HISS+SOC gives the (110) facet of ordered Ba₀.₅Sr₀.₂₅Ca₀.₂₅ (space group P4mm) (16.9 Å thick) a work function of 2.60 eV.
r2SCAN+D3(BJ) gives the (10-10) facet of YPdZn (space group P-62m) (18.7 Å thick) a work function of 3.17 eV.
HSE predicts that a neutral Sr-on-La antisite in SrLaPt2P2 (space group P-3m1) (24-atom cell, from the pure elements) (remark: doubtful: it includes the strain energy of another functional's geometry) has a defect formation energy of 1.43 eV.
PBEsol+SOC predicts that the (11-20) surface of GdZnPO (space group R-3m) (3.9 Å film) has a net moment of 1.74 μB per atom.
GGA-PBEsol predicts that Ba2SiS5 (space group Cm) (remark: doubtful) has a mean electron mass of 0.99 electron masses.
GGA-PBEsol predicts that CuAg₄ (space group Immm) has a density of states within about 0.4 eV of the Fermi level of 0.270 states/eV per atom.
HSE gives a neutral F vacancy defect (next to 1 Li) in Li₂CaHfF₈ (space group I-4) (simulation box of 24 atoms) (remark: doubtful: the result may have an error that comes from the set-up or the analysis) a mean outward shift of the defect site's first shell of neighbours of 0.078 Å.
DD-RSH-CAM gives a Cd atom occupying an Ag lattice site (3-fold site) in Ag₂VAsO₆ (space group P-1) (1-in-8 replacement) (remark: doubtful) a calculated widest gap near the Fermi level of 2.794 eV.
HSE06+D3(BJ) predicts that a neutral Se interstitial in Mo2Re2S7Se (space group Pm) (24-atom cell) (remark: doubtful: the cells may differ in a second way, such as a distortion that only some of them made, so their differences needn't come from the stated change) has a density of states within about 0.4 eV of the Fermi level of 0.222 states/eV per atom.
HSE03 gives the (001) facet of CaPdIn₂ (space group Cmcm) (7.7 Å thick) a calculated band gap of 0.00 eV.
r²SCAN predicts that a neutral P antisite on the In site (next to 4 Sb) in In₂Ga₂PSb₃ (space group P3m1) (simulation box of 32 atoms) has a mean outward shift of the defect site's first shell of neighbours of -0.054 Å and a largest shift of a host atom of 0.077 Å.
DFT-LDA gives a sheet of FeCoPI (space group Pmm2) (1 layer) a density of states within about 0.2 eV of the Fermi level of 0.604 states/eV per atom.
PET-OMat-S (machine-learned potential) gives the (110) facet of ScHfIrCo (space group F-43m) (4.5 Å thick) a surface energy of 1.58 J/m².
r²SCAN predicts that Sc3SnCN (space group P-3m1) (remark: doubtful) has a density of states within about 0.4 eV of the Fermi level of 0.346 states/eV per atom.
GGA-PBEsol gives a neutral Ir vacancy (next to 4 Co, 3 Ir and 5 Ni) in Ir2Co5Ni3 (space group Cm) (30-atom cell) a density of states within about 0.4 eV of the Fermi level of 1.242 states/eV per atom, a spin polarisation near the Fermi level of -32.42 %, a net spin moment of the cell of 31.5 μB and a largest spin moment on one atom of 1.765 μB.
HISS predicts that a (100) film of Sc₂ZrIn (thickness ≈ 13 Å, indexed as {110} in the underlying tetragonal cell) has a calculated band gap of 0.00 eV.